* five-coordinate site of α-AlF3(01-12), reaction Al* + 3 F* + 3 H2O(g) → Al vacancy + Al(OH)3(g) + 3 HF(g) at a top Al atom (originally bonded to 5 F), surface unit cell of 1.92 nm²: HSE06-D3(BJ)//r2SCAN+rVV10 (remark: r2SCAN+rVV10 missed its lab check on which materials etch) overall reaction energy per atom removed 6.61 eV
* amorphous SiO2 with 4.1 Si-CH3 per nm², one impact of a neutral 25 eV Ar atom, incident along the normal, on a line that passes 0.98 Å from H 1.2 Å above the top and 1.54 Å from H 1.4 Å above the top, slab at 0 K, depths below the host's highest atom, negative above it: r2SCAN molecular dynamics (remark: the total energy wasn't well conserved; one trajectory, not a mean; a learned potential made the glass) kinetic energy of the projectile (at 1.2 fs) 25.00 eV, kinetic energy of the projectile (at 7.1 fs) 24.78 eV, kinetic energy of the projectile (at 13.1 fs) 23.31 eV, kinetic energy of the projectile (at 19.4 fs) 19.35 eV, kinetic energy of the projectile (at 26.3 fs) 14.64 eV, kinetic energy of the projectile (at 34.9 fs) 10.04 eV
* amorphous In-Zn-O with In:Zn = 5:1, In atom (bonded to 5 O; to 4 O without the defect; 3.42 Å from the defect) at an O vacancy holding two H (charge 0; as two H on metals; the missing O was bonded to 3 In; nearest metals In at 1.8 Å, In at 2.3 Å, In at 2.4 Å, In at 3.1 Å and In at 3.3 Å): DFT (r2SCAN) (remark: not checked against measurements; a learned potential made the glass; with the core hole its sign may differ) initial-state In 1s binding-energy shift (relative to its element's mean in the defect-free film) -0.07 eV, initial-state In 1s binding-energy shift (relative to the same atom without the defect) -0.04 eV
* Ru(10-10) with its terrace covered by 1.1 Cl per nm², etch step *RuO3 + *Cl → RuO3Cl(g) (the Ru is an adatom, and takes Cl from the terrace), surface unit cell of 0.92 nm²: RPBE//r2SCAN+rVV10 (remark: not checked against measurements; its electronic state is in doubt; r2SCAN+rVV10's magnetism here may be an artefact; the open-shell product is less sure) reaction energy (to the separated products) 5.87 eV, desorption energy of the gaseous product 5.61 eV
* interstitial Be in amorphous TiN, atom relaxed after insertion at the largest voids, unweighted mean over sites: RPBE on r2SCAN geometries (remark: the same calculation in r2SCAN missed its lab check; a learned potential made the glass; single hops understate the barrier to diffusion) barrier of the easiest single hop 1.06 eV, solution energy at the easiest hop's saddle (against bulk Be) 0.90 eV
* Al3Ni2 in No. 164, cleavage on the (01-12) plane, Strukturbericht D5_13, fracture plane between atomic layers 1.83 Å apart, Ni+Al outermost on each half: DFT (r2SCAN) (remark: not checked against measurements; the indices depend on the axes' setting, which may be turned 180° about c from the usual one) relaxed work of separation (both faces together, in the 1×1 cell) 4.09 J/m², rigid work of separation (both faces together, unrelaxed) 4.22 J/m², peak traction (in rigid separation) 28.3 GPa, opening at the peak traction 0.6 Å, rigid work of separation per broken bond 0.56 eV
* isolated Sb adatom at the A step of stepped Co(0001) (square microfacet): r2SCAN+rVV10 (remark: not checked against measurements) adsorption energy at the step's foot, from the free atom (negative if bound) -4.670 eV
* zinc-blende-type Al0.75Sc0.25N alloyed with Mg and Zr at cation fractions of 2.08% and 2.08%, respectively, zero pressure, one Al34Sc12ZrMgN48 SQS: DFT (PBEsol) (remark: not checked against measurements) lattice constant a 4.513 Å
* monoclinic HfO2 in P21/c, Ir on Hf's site, charge -2, spin 1/2, about C1 symmetry: PBEsol on HSE06 geometries (remark: this charge is never the stable one) net spin on all the Hf atoms 0.01 electrons, net spin on all the Ir atoms 0.76 electrons, net spin on all the O atoms 0.23 electrons
* aqueous cleavage of the Si-O bond of Si(OH)3-OB(OH)3⁻ (a cluster model of borosilicate glass) by water (helped by NH3), microsolvated by 3 extra waters, 1 mol/L etchant, associative route: ωB97M-V/SMD//B3LYP-D4 (remark: this method missed its lab check) Gibbs energy barrier at 25 °C (largest rise from the reactants or any minimum reached first) 64.6 kJ/mol, log10 of the Eyring rate per bond in s⁻¹ (25 °C, 1 mol/L of etchant) 1.5, log10 of the second-order Eyring rate constant per bond in L mol⁻¹ s⁻¹ (25 °C, dilute limit) 1.5
* gaseous Sn(NHMe)(NEtMe), name: (ethylmethylamido)(methylamido)tin: binary-encounter-Bethe (BEB) theory on Hartree-Fock orbitals with an ωB97M-V threshold (remark: not checked against measurements) electron-impact ionization rate coefficient (Maxwellian electrons, kT = 2 eV) 9.8e-16 m³/s, electron-impact ionization rate coefficient (Maxwellian electrons, kT = 3 eV) 6e-15 m³/s, electron-impact ionization rate coefficient (Maxwellian electrons, kT = 5 eV) 3.2e-14 m³/s
* β-Si3N4(0001) surface with 6.0 NH2 groups and 6.0 NH groups per nm², etch step (*N)2(*NH)Si(SH) + HCl(g) → (*N)2(*NH)SiCl + H2S(g) (HCl replacing SH), 1.50 nm² supercell: RPBE//r2SCAN+rVV10 (remark: r2SCAN+rVV10 missed its lab check on barriers; a higher saddle may lie on the way; a lower path may exist; a proton is already shared or passed in the adsorbed state; the saddle may be that of another motion) activation barrier (from the adsorbed state) 1.79 eV
* beta-gallium oxide in No. 12, substitutional chromium impurity at the gallium site (CrGa), Ga octahedral site, q=+1, 2 unpaired spins, no phonon scattering by free carriers, average over directions: HSE06 (partly with r2SCAN force constants) + T-matrix and Boltzmann transport (remark: the same calculation in r2SCAN missed its lab check on dopants that give free carriers; the defect's scattering is probably a little low; leaves out scattering by the defect's spin or reorientation; the change in the bonds probably reaches beyond the atoms calculated) threshold defect concentration (lowering the lattice thermal conductivity at 300 K by 10%) 6.8e+19 cm⁻³
* (Ca, Ti) co-doped layered hexagonal AlN with 16.7% Ca and 16.7% Ti on the cation sites, layers held flat, in-plane cell vectors of the wurtzite phase's (0001) plane scaled by +1% biaxial strain, one special quasi-random Al32Ca8Ti8N48 cell: DFT (r2SCAN) (remark: not checked against measurements) lattice constant a 3.287 Å, lattice constant c 4.515 Å
* Ir in Fm-3m, solute Mn on the (111) surface, unreconstructed, with the B step (close-packed, with a triangular microfacet), on the vicinal (332) surface with terraces 12.5 Å wide, one Mn per 8.1 Å of step, with Mn as an adatom on the terrace, in an hcp hollow: DFT (PBEsol) (remark: converged only to about 0.04 eV) change in the work function from the clean surface's -0.69 eV
* surface-fluorinated α-Al2O3(0001), 10.2 F nm⁻², reaction Al* + CH3CN(g) → Al(CH3CN)* at a top Al atom (originally bonded to 3 F and 3 O), reconstructed surface, 1.37 nm² cell: ωB97M-V//r2SCAN+rVV10 (remark: not checked against measurements; the surface has many rebuilt forms, and lower ones may exist) reaction energy of the ligand's uptake -2.00 eV